* chalcopyrite silver thiogallate: r²SCAN directionally averaged hole effective mass (harmonic mean) 0.526 mₑ, polycrystalline shear modulus in the Voigt-Reuss-Hill approximation 18.94 GPa, VRH Young's modulus 52.09 GPa, stiffness matrix element C11 90.33 GPa, stiffness matrix element C12 62.02 GPa; vs expt.: shear modulus 19 GPa, Young's modulus 52 GPa, C11 87.9 GPa (tetragonal, single crystal, 298 K), C12 58.4 GPa (tetragonal, single crystal, 298 K)
* orthorhombic F2InTl in Amm2: optB88-vdW directionally averaged hole effective mass (harmonic mean) 0.800 mₑ
* C3H12AlN in R3m: v2-sregTM (remark: doubtful) directionally averaged hole effective mass (harmonic mean) 3.585 mₑ
* Cs2TiClBr5 in I4mm: GGA-PBEsol (remark: doubtful) directionally averaged hole effective mass (harmonic mean) 1.147 mₑ
* tetragonal platinum monosulfide, +0.75% isotropic strain within the (001) plane: LDA directionally averaged hole effective mass (harmonic mean) 0.334 mₑ, ΔE vs. the undeformed cell 1.035 meV per atom, direction-averaged in-plane stress σip (positive for tension) 1.203 GPa
* face-centered cubic argon, at a pressure of 8 GPa: rMGGAC directionally averaged hole effective mass (harmonic mean) 1.465 mₑ
* monoclinic ordered Cs2Mg0.5Cd0.5Si in C2/m: r²SCAN directionally averaged hole effective mass (harmonic mean) 0.762 mₑ, polycrystalline shear modulus in the Voigt-Reuss-Hill approximation 5.46 GPa, VRH Young's modulus 14.46 GPa, VRH Poisson's ratio 0.325, longitudinal wave speed cL in a polycrystal 2.411 km s⁻¹
* trigonal Br6MgSbTl in P312: GLLB-SC directionally averaged hole effective mass (harmonic mean) 2.075 mₑ